Calculated properties

| compound | space group | case | theory | result |
|---|---|---|---|---|
| silver oxide (Ag2O3) | Fdd2 | (100) plane strained biaxially by -3%, remaining dimensions unchanged | HSE06 hybrid DFT | mean distance to the nearest neighbour 1.948 Å; shortest distance from Ag to its first shell of neighbours 1.932 Å; longest distance from Ag to its first shell of neighbours 2.020 Å |
| indium gallium titanium antimonide (InGa3TiSb5) | R3m | lattice fixed to that of InGa3AlSb5 | r2SCAN meta-GGA | mean distance to the nearest neighbour 2.670 Å; mean distance from the Ti site to its 4 nearest neighbours 2.719 Å |
| TiNb2Si2C5 | R3m | on the lattice of HfNb2Si2C5 | r2SCAN meta-GGA | mean distance to the nearest neighbour 1.989 Å; mean distance from the Ti site to its 4 nearest neighbours 2.057 Å |
| niobium carbide (Nb3C2) | R-3c | lattice fixed to that of Zr3C2 | r2SCAN meta-GGA | mean distance to the nearest neighbour 2.309 Å; mean distance from the Nb site to its 4 nearest neighbours 2.333 Å |
| AgAlO2 | Pna21 | +4.5% uniaxial strain along [001], other dimensions held | r2SCAN meta-GGA | mean distance to the nearest neighbour 1.933 Å; shortest distance from O to its first shell of neighbours 1.774 Å; longest distance from O to its first shell of neighbours 1.786 Å |
| GeTiO4 | Pmmm | lattice fixed to that of GeSiO4 | r2SCAN meta-GGA | mean distance to the nearest neighbour 1.820 Å; mean distance from the Ti site to its 6 nearest neighbours 1.852 Å |
| Y2CuZnP2O2 | P-4m2 | on the lattice of Y2CuZnAs2O2 | r2SCAN meta-GGA | mean distance to the nearest neighbour 2.339 Å; mean distance from the P site to its 4 nearest neighbours 2.439 Å |
| La-Au-In compound LaAu4In | F-43m | lattice fixed to that of LaCu4In | r2SCAN meta-GGA | mean distance to the nearest neighbour 2.747 Å; mean distance from the Au site to its 6 nearest neighbours 2.603 Å |